{"formula": "wurtz-stannite Cu2MgSiSe4", "case": "Va_{Se}×, μ_Se at the Se-rich limit", "xc": "r2SCAN+rVV10", "defect formation energy [eV]": 2.94}
{"formula": "intermetallic HoTlIn", "sg": "Cmmm", "case": "(131) slab", "xc": "r2SCAN meta-GGA", "work function [eV]": 3.86}
{"formula": "zirconium tin oxide Zr5Sn3O", "sg": "P63/mcm", "xc": "r2SCAN+rVV10", "density [g/cm³]": 7.81, "energy above competing phases [meV/atom]": 4, "cohesive energy [eV/atom]": 5.99, "states at Fermi level [per eV per atom]": 0.54}
{"formula": "copper nickel selenide CuNiSe2", "sg": "P-1", "case": "(10-1) slab, spin-paired calculation", "xc": "RPBE", "surface energy [J/m²]": 0.19}
{"formula": "Mg36MoIr17", "sg": "P4/mmm", "xc": "r2SCAN meta-GGA", "largest atomic moment [μB]": 2.04, "magnetisation [T]": 0.00, "size of the spin polarisation at Fermi level [%]": 0.00, "lead of parallel spins over the best other order [meV per magnetic atom]": -10}
{"formula": "thallium barium chromium fluoride TlBa8Cr7F40", "sg": "P1", "xc": "r2SCAN+U", "density [g/cm³]": 5.07}
{"formula": "Sr3ZnNb2O9 (strontium zinc niobate)", "sg": "P-3m1", "case": "(10-11) slab", "xc": "r2SCAN meta-GGA", "surface energy [J/m²]": 1.07}
{"formula": "InSb15Br48", "sg": "Cm", "case": "(20-1) slab", "xc": "r2SCAN+rVV10", "remark": "may be polar", "surface energy [J/m²]": 0.19}
{"formula": "MnIn15Se16S8", "sg": "P1", "xc": "r2SCAN+rVV10", "shear modulus [GPa]": 9, "Young's modulus [GPa]": 22}
{"formula": "PdH6C4O4", "sg": "P21/m", "case": "(101) surface", "xc": "r2SCAN+rVV10", "surface energy [J/m²]": 0.13}
{"formula": "Ag4ZrIr3(SO4)8", "sg": "P-1", "xc": "r2SCANh", "energy of formation [eV per atom]": -1.27}
{"formula": "thallium hafnium selenide Tl2HfSe3", "sg": "P21/m", "case": "(001) slab", "xc": "r2SCAN+rVV10", "surface energy [J/m²]": 0.25}
{"formula": "Be2SnGeP4", "sg": "I-4", "xc": "r2SCAN meta-GGA", "net moment [μB per atom]": 0.00}
{"formula": "NaBi5Ta4O18", "sg": "Cm", "xc": "r2SCAN+rVV10", "energy of formation [eV per atom]": -2.37}
{"formula": "lead titanium oxide Pb2TiO4", "sg": "Pmn21", "case": "spin-paired calculation", "xc": "r2SCANh", "computed least direct gap [eV]": 4.02, "density [g/cm³]": 7.01}
{"formula": "intermetallic Sr8Al7", "sg": "P213", "xc": "r2SCAN meta-GGA", "energy of formation [eV per atom]": -0.25}